Q: What does HSE06-D3(BJ)//r2SCAN+rVV10 with a CCSD(T) cluster correction give for the etch step (*N)2(*NH)SiCl + HF(g) + H2O(g) → (*N)2SiClF···*NH2 + H2O(g) (HF adding across the Si-N back bond (to *NH), with H2O as the proton's relay) on (0001) surface of β-Si3N4 terminated by NH2 (6.0 nm⁻²) and NH (6.0 nm⁻²) (lateral cell size: 1.50 nm²) (remark: r2SCAN+rVV10 missed its lab check on barriers)?
A: The activation barrier (from the adsorbed state) is 1.93 eV, the transition-state energy (relative to the separated reactants) is 0.62 eV and the reverse barrier (from an intermediate) is 1.06 eV.

Q: What does HSE06-D3(BJ)//r2SCAN+rVV10 with a ωB97M-V cluster correction give for the etch step (*O)2SiF2 + F(g) → (*O)SiF3 + *O• (F• breaking the Si-O back bond, from the Si side) on (0001) surface of α-quartz SiO2 with 9.7 F per nm² (in-plane supercell area: 1.44 nm2) (remark: r2SCAN+rVV10 missed its lab check on barriers; semilocal DFT tends to lower or remove radicals' barriers)?
A: The activation barrier (from the adsorbed state) is 0.94 eV, the transition-state energy (relative to the separated reactants) is 0.88 eV and the reverse barrier is 1.33 eV.

Task: estimate the HSE06-D3(BJ)//r2SCAN+rVV10 with a ωB97M-V cluster correction result for the etch step (*Ge)2(*GeH)Ge(OH) + HCl(g) → (*Ge)2GeCl(OH) + *GeH2 (HCl breaking the Ge-Ge dimer bond) on Ge(100)-(2×1) fully covered by OH–Ge–Ge–H dimers, all oriented the same way within the row (Ge centre, initial d(Ge–O) = 1.80 Å, d(Ge–Ge) = 2.44, 2.45, 2.51 Å, breaking the bond initially 2.51 Å long, 1.28 nm² cell) (remark: r2SCAN+rVV10 missed its lab check on barriers; a higher saddle may lie on the way; a lower path may exist; a proton is already shared or passed in the adsorbed state).
Answer: activation barrier (from the adsorbed state) 1.87 eV

Q: What does HSE06-D3(BJ)//r2SCAN+rVV10 with a CCSD(T) cluster correction give for the reaction O-H* + AlMe3 → O-AlMe2* + CH4 (first ligand exchange) on Si(111), with one OH on each top Si atom (1.15 nm² cell) (remark: r2SCAN+rVV10 missed its lab check on barriers)?
A: The activation barrier (from the adsorbed state) is 0.61 eV, the transition-state energy (relative to the separated reactants) is -0.56 eV and the reverse barrier (from the adsorbed products) is 1.68 eV.

Q: What does r2SCAN+rVV10 give for the reaction InMe3 → InMe2* + Me* (dissociative adsorption) on clean (110) surface of GaAs (1.35 nm² simulation cell) (remark: this method missed its lab check on barriers; a lower path may exist; no saddle was found; the barrier from the intact adsorbed state is unknown)?
A: The activation barrier (from the start of the path) is 0.00 eV.

Q: What does r2SCAN+rVV10 give for the reaction H(g) + CH3* → CH4(g) (abstraction by a radical) at a surface Si atom on otherwise H-covered 3C-SiC(001)-2×1 (neighbouring Si atom carrying H, lateral cell area 1.52 nm²) (remark: this method missed its lab check on barriers; a higher saddle may lie on the way; the surface has already gained unpaired spins)?
A: The activation barrier (from the adsorbed state) is 1.34 eV.

Task: estimate the RPBE//r2SCAN+rVV10 result for the reaction Ga(CH3)3(g) + H* → Ga(CH3)2* + CH4(g) (exchange with a surface group; the molecule's C atom bonds to the surface group's H atom, and the rest of the molecule stays on the surface) at a surface In atom on H-covered InN(0001) (H on three top atoms in four, 1.30 nm² cell) (remark: not checked against measurements; the barrier may be largely the molecule's release from another site).
Answer: activation barrier (from the adsorbed state) 1.22 eV, transition-state energy (relative to the separated reactants) 1.22 eV and reverse barrier (from the adsorbed products) 2.04 eV

Task: estimate the RPBE//r2SCAN+rVV10 result for the etch step *InF3 + *O + HF(g) + H2O(g) → *InF3-F + *O-H + H2O(g) (HF splitting its H-F bond over InF3 and O, with H2O as the proton's relay) on fluorinated bixbyite In2O3(111), with 10.1 F per nm² (at a site with one In that starts bonded to O at 2.09, O at 2.17, O at 2.29, F at 2.11, F at 2.16 and F at 2.24 Å, 1.78 nm² cell) (remark: not checked against measurements; a higher saddle may lie on the way; a lower path may exist; a surface atom is also pulled from its site; the surface has many forms, and lower ones may exist).
Answer: activation barrier (from the adsorbed state) 1.06 eV, transition-state energy (relative to the separated reactants) 0.02 eV, reverse barrier (from the adsorbed products) 0.39 eV and overall barrier (largest rise from any state to a later one, desorption included) 1.08 eV

Task: estimate the ωB97M-V//r2SCAN+rVV10 result for the etch step *Y + *OH + HF(g) + HF(g) → *Y-F + HF(g) + H2O(g) (HF turning OH into H2O, with a second HF as the proton's relay) on hydroxylated bixbyite Y2O3(111), with 3.1 bridging OH per nm² (1.94 nm² cell) (remark: not checked against measurements; a barrierless path may exist; a higher saddle may lie on the way; the saddle covers only a later part of the step; the saddle may be that of another motion).
Answer: activation barrier (from the start of the path) 0.10 eV, transition-state energy (relative to the separated reactants) -2.32 eV and overall barrier (largest rise from any state to a later one, desorption included) 1.81 eV

Task: estimate the rev-vdW-DF2//r2SCAN+rVV10 result for the reaction O-HfCl3* + H2O → O-HfCl2(OH)* + HCl (co-reactant's ligand exchange; following O-H* + HfCl4 → O-HfCl3* + HCl; the grafted Hf is bonded to one O and one OH of the surface) on amorphous InGaZnO4 with 6.9 OH/nm² (1.16 nm² simulation cell) (remark: r2SCAN+rVV10 missed its lab check on barriers; a higher saddle may lie on the way; one patch of a glass that a learned potential made; other bonds change too; the reference surface relaxed to a lower form; the saddle may be that of another motion).
Answer: activation barrier (from the adsorbed state) 1.20 eV, transition-state energy (relative to the separated reactants) 0.12 eV and overall barrier (largest rise from any state to a later one, desorption included) 1.41 eV

Task: estimate the RPBE//r2SCAN+rVV10 result for the reaction TiCl4 → TiCl3* + Cl* (dissociative adsorption) on clean (001) facet of monoclinic WO3 (1.08 nm² simulation cell) (remark: r2SCAN+rVV10 missed its lab check on barriers).
Answer: activation barrier (from the adsorbed state) 0.38 eV, transition-state energy (relative to the separated reactants) 0.97 eV, reverse barrier -0.05 eV and overall barrier (largest rise from any state to a later one) 1.02 eV

Task: estimate the rev-vdW-DF2 on r2SCAN+rVV10 geometries result for the reaction Si-O + H2S → Si-SH + H-O of one molecule with one Si-O bond in Si22C22O33H66 supercell representing low-k OSG (SiCOH) with one terminal methyl per Si (for the bond with the lowest-energy transition state found) (remark: barely checked against measurements; the glass is a bond-switching model; probably about 0.2 eV too low, to judge by coupled cluster on molecules).
Answer: activation barrier (from the molecule's lowest state beside the bond) 1.66 eV

Task: estimate the ωB97M-V//r2SCAN+rVV10 result for the ligand transfer F* + HCl → Cl* + HF, which hands Cl to a top Hf atom (originally bonded to 6 F) on amorphous HfOF2 (1.39 nm² cell) (remark: r2SCAN+rVV10 missed its lab check on barriers; one site of one small amorphous model; the barrier may be largely the molecule's release from another site).
Answer: activation barrier (from the adsorbed state) 0.72 eV, transition-state energy (relative to the separated reactants) 0.21 eV, reverse barrier (from the adsorbed products) 0.29 eV and overall barrier (largest rise from any state to a later one, desorption included) 0.76 eV

Task: estimate the RPBE//r2SCAN+rVV10 result for the reaction ZnEt2 → ZnEt* + Et* (dissociative adsorption) on clean Ti(0001) (1.19 nm² simulation cell) (remark: r2SCAN+rVV10 missed its lab check on barriers; its electronic state is in doubt; may bind too weakly, as it quenches the slab's magnetism in r2SCAN+rVV10; r2SCAN+rVV10's magnetism here may be an artefact).
Answer: activation barrier (from the adsorbed state) 0.69 eV

Task: estimate the RPBE//r2SCAN+rVV10 result for the ligand transfer F* + SiBr4 → Br* + SiFBr3, which hands Br to a top Al atom (originally bonded to 4 F and 2 O) on non-crystalline AlOF (in-plane supercell area: 1.39 nm2) (remark: r2SCAN+rVV10 missed its lab check on barriers; a lower path may exist; one site of one small amorphous model; the barrier may be largely the molecule's release from another site; the starting site has a lower form).
Answer: activation barrier (from the adsorbed state) 2.04 eV, transition-state energy (relative to the separated reactants) 2.16 eV and reverse barrier (from the adsorbed products) 0.78 eV

Q: What does HSE06-D3(BJ)//r2SCAN+rVV10 give for the ligand transfer F* + Al(C2H5)3 → C2H5* + AlF(C2H5)2, which hands C2H5 to a top Al atom (originally bonded to 2 O and 2 F) on fluorinated α-Al2O3 (0001) surface with an F coverage of 10.2 nm⁻² (in-plane supercell area: 1.37 nm2) (remark: r2SCAN+rVV10 missed its lab check on barriers; a higher saddle may lie on the way; the starting site has a lower form)?
A: The activation barrier (from the adsorbed state) is 0.09 eV, the transition-state energy (relative to the separated reactants) is -1.39 eV and the reverse barrier (from the adsorbed products) is 0.33 eV.

Q: What does r2SCAN+rVV10 give for the reaction OH* + AcOH → OAc* + H2O (surface group's replacement) on hydroxylated (001) surface of anatase TiO2, bearing 4.7 terminal OH groups per square nanometre (1.28 nm² simulation cell) (remark: not checked against measurements; a higher saddle may lie on the way; the saddle covers only a later part of the step)?
A: The activation barrier (from the adsorbed state) is 0.31 eV, the transition-state energy (relative to the separated reactants) is -0.67 eV and the overall barrier (largest rise from any state to a later one, desorption included) is 0.90 eV.

Task: estimate the rev-vdW-DF2//r2SCAN+rVV10 result for the etch step *Sn + *OH + HBr(g) → *Sn-Br + H2O(g) (HBr turning OH into H2O) on hydroxylated rutile SnO2(110), with 4.7 terminal OH and 4.7 bridging OH per nm² (1.29 nm² cell) (remark: not checked against measurements; a higher saddle may lie on the way; a lower path may exist; may be too low, as electrons may enter the slab's coarsely sampled conduction band; sensitive to the slab's thickness; the saddle covers only a later part of the step).
Answer: activation barrier (from the start of the path) 0.55 eV

Q: What does r2SCAN+rVV10 give for the etch step *OH + *OH → *O + H2O(g) (H2O forming from OH and a neighbouring OH; once the site has reacted with 2 HF) on pristine (001) facet of monoclinic-phase ZrO2 (lateral cell size: 1.07 nm²) (remark: not checked against measurements; the initial surface may have a lower form; the surface is metastable, as it has a lower form)?
A: The activation barrier is 1.04 eV and the reverse barrier (from the adsorbed products) is 0.05 eV.

Q: What does r2SCAN+rVV10 give for the reaction SnH4(g) → SnH3* + H* (dissociative adsorption) at the two atoms of one dimer (bare Ge and bare Ge) on clean Si(001)-(2×1) surface (2.36 nm² simulation cell) (remark: this method missed its lab check on barriers)?
A: The activation barrier (from the adsorbed state) is 0.24 eV.

Q: What does rev-vdW-DF2//r2SCAN+rVV10 give for the reaction NH3 → NH2* + H* (dissociative adsorption) on clean (10-10) surface of GaN (0.99 nm² simulation cell) (remark: r2SCAN+rVV10 missed its lab check on barriers)?
A: The activation barrier (from the adsorbed state) is 0.18 eV, the transition-state energy (relative to the separated reactants) is -1.30 eV and the reverse barrier is 0.20 eV.

Task: estimate the RPBE//r2SCAN+rVV10 result for the ligand transfer Cl* + Al(CH3)3 → CH3* + AlCl(CH3)2, which hands CH3 to a top Cu atom (originally bonded to 3 Cl) on CuCl(110) (1.60 nm² cell) (remark: r2SCAN+rVV10 missed its lab check on barriers; no saddle was found; the product has a lower form; the whole slab distorted, so it may not be the real surface).
Answer: activation barrier (from the adsorbed state) -0.14 eV

Q: What does PBE0-D3(BJ) on r2SCAN+rVV10 geometries give for the reaction Mg-O + NH3 → Mg-NH2 + H-O of one molecule with one Mg-O bond in non-crystalline MgSiO3 (for the bond with the lowest-energy transition state found) (remark: barely checked against measurements; a learned potential made the glass; probably about 0.2 eV too low, to judge by coupled cluster on molecules; the search is unsure in glasses with a metal; the attacked bond doesn't fully break; includes the molecule's move from another atom, where it may react more easily)?
A: The activation barrier (from the molecule's lowest state beside the bond) is 1.18 eV.

Q: What does r2SCAN+rVV10 give for the reaction S-H* + ZnEt2 → S-ZnEt* + C2H6 (first ligand exchange) on zinc-blende ZnS(110), with one H2S for each top Zn, a third of them split into SH and H (1.22 nm² cell) (remark: this method missed its lab check on barriers; the reference surface relaxed to a lower form)?
A: The activation barrier (from the adsorbed state) is 0.26 eV, the transition-state energy (relative to the separated reactants) is -0.47 eV, the reverse barrier (from the adsorbed products) is 2.00 eV and the overall barrier (largest rise from any state to a later one, desorption included) is 0.26 eV.